Calculated properties

compound; system; method; remark; change in average atomic-site electrostatic potential from layer 1 to layer 2 (numbered from the bottom up) [mV]; change in average atomic-site electrostatic potential from layer 2 to layer 3 (numbered from the bottom up) [mV]; change in average atomic-site electrostatic potential from layer 3 to layer 4 (numbered from the bottom up) [mV]; change in average atomic-site electrostatic potential from layer 4 to layer 5 (numbered from the bottom up) [mV]
5-layer stack of BN in Ab Bc Ab Bc Cb stacking; stacking order: bottom → top, anions: uppercase; rev-vdW-DF2 with spin-orbit coupling; not checked against measurements; 157.2; -129.0; 132.8; -24.3